Calculated properties

We ran r2SCAN meta-GGA on the (10-10) surface of NiPdSi (space group P-62m) (ending in Pd over Si) and found that its surface energy σ is 1.90 J m⁻².
We ran r2SCAN+U+rVV10 on the (100) surface plane of cesium iron chloride CsFeCl4 (space group Pnma) (Cl-terminated, with Cs beneath) and found that its surface energy σ is 0.20 J m⁻².
We ran r2SCAN meta-GGA on the (100) surface plane of intermetallic TaW (space group Pm-3m) (terminated by a half layer of Ta, with W beneath) and found that its surface energy σ is 3.86 J m⁻².
When the (001) surface plane of iridium silicide Ir3Si4 (space group Pnma) (Si-terminated, with Ir (out of IrSi), a half layer of Ir, Si, Si, Si (out of IrSi), Ir and Si beneath) is calculated with r2SCAN meta-GGA, the surface energy σ is 1.97 J m⁻².